## calcium cadmium fluoride (CaCd<sub>3</sub>F<sub>8</sub>) (Pm-3m)
r2SCAN results
remark: doubtful: two programs disagree under PBEsol
mean lattice thermal conductivity at 300 K: 3.801 W/(m K)
mean lattice thermal conductivity at 300 K with a single isotope of each element: 3.810 W/(m K)